DFT results

HSE06 ΔSCF on r²SCAN+rVV10 geometries gives an In atom (in C4H10InO3; bonded to O and C, and to 2 O of the surface) of the adsorbed product of the step O-InEt2* + O3 → O-InEt(OOOEt)* (earlier: InEt3 binds at O-H and loses Et as C2H6) on (101) face of alpha-cristobalite SiO₂ carrying 4.9 hydroxyls per square nanometre as single silanols (at a coverage of 0.61/nm²) (remark: its lab check passed, but had no case like this; its calibration, in a metal, may not carry over; the product may have lower forms) an E_B(In 3d5/2) (adsorbate-free surface E_vac = 0, calibrated to one experimental line) of 450.99 eV.

PBEsol ΔSCF on r²SCAN+rVV10 geometries gives a surface In atom (bonded to 5 O, and to Cl of the adsorbate; 0.9 Å below the adsorbate-free surface's top heavy atom; one of 2 alike) beside reacted HCl (split into Cl (on In) and H (on O)) on clean bixbyite In₂O₃(111) surface (at a coverage of 0.56/nm²) (remark: its lab check passed, but had no case like this; its calibration, in a metal, may not carry over; other products may be lower) an E_B(In 3d5/2) (adsorbate-free surface E_vac = 0, calibrated to one experimental line) of 449.53 eV.